At the r2SCAN+rVV10 on rev-vdW-DF2 geometries level, an ordered monolayer of the amine C12H27N (R-NH2 → RNH2*, R = dodecyl) on clean rutile TiO2(110) slab (2.61 molecules per nm², 1 per cell) (remark: this kind of calculation missed its lab check; sensitive to the slab's thickness; such changes were mostly too negative) shows a change in work function on coating (the step in the vacuum level, with no band bending) of -1.90 eV. At the BEEF-vdW on rev-vdW-DF2 geometries level, an ordered monolayer of the sulfonic acid C6H6O3S (R-SO3H → RSO3* + H*, R = phenyl, H* on a surface anion) on clean GaN(10-10) surface (4.06 molecules per nm², 2 per cell) (remark: this kind of calculation missed its lab check; such changes were mostly too negative) shows a change in work function on coating (the step in the vacuum level, with no band bending) of -1.07 eV. At the BEEF-vdW on rev-vdW-DF2 geometries level, an ordered monolayer of the carboxylic acid C9H18O2 (R-COOH → RCOO* + ½ H2, R = octyl) on bare Re(0001) (4.36 molecules per nm², 2 per cell) (remark: this kind of calculation missed its lab check; such changes were mostly too negative) shows a change in work function on coating of -1.68 eV. According to rev-vdW-DF2, an ordered monolayer of the alcohol C12H26O (R-OH → RO* + ½ H2, R = dodecyl) on bare Pt(111) (4.28 molecules per nm², 2 per cell) (remark: this kind of calculation missed its lab check; such changes were mostly too negative) has a change in work function on coating of -1.06 eV. According to BEEF-vdW on rev-vdW-DF2 geometries, an ordered monolayer of the amine C8H19N (R-NH2 → RNH2*, R = octyl) on clean rutile GeO2(110) slab (4.2 molecules per nm², 3 per cell) (remark: this kind of calculation missed its lab check; sensitive to the slab's thickness; such changes were mostly too negative; not every molecule is bonded to the surface) has a change in work function on coating (the step in the vacuum level, with no band bending) of -2.81 eV. At the optB88-vdW on rev-vdW-DF2 geometries level, an ordered monolayer of the thiol C6H5F9S (R-SH → RS* + ½ H2, R = 1H,1H,2H,2H-perfluorohexyl) on bare Co(0001) substrate (3.17 molecules per nm², 1 per cell) (remark: this kind of calculation missed its lab check; such changes were mostly too negative; noisy by about 0.05 eV) shows a change in work function on coating of -0.66 eV. According to BEEF-vdW on rev-vdW-DF2 geometries, an ordered monolayer of the thiol C6H5F9S (R-SH → RS* + H*, R = 1H,1H,2H,2H-perfluorohexyl, H* on a surface anion) on clean rutile SnO2(110) slab (1.86 molecules per nm², 2 per cell) (remark: this kind of calculation missed its lab check; sensitive to the slab's thickness; such changes were mostly too negative) has a change in work function on coating (the step in the vacuum level, with no band bending) of -0.52 eV. According to r2SCAN+rVV10 on rev-vdW-DF2 geometries, an ordered monolayer of the amine C8H19N (R-NH2 → RNH2*, R = octyl) on clean MgO(100) surface (3.25 molecules per nm², 2 per cell) (remark: this kind of calculation missed its lab check; such changes were mostly too negative) has a change in work function on coating (the step in the vacuum level, with no band bending) of -1.33 eV.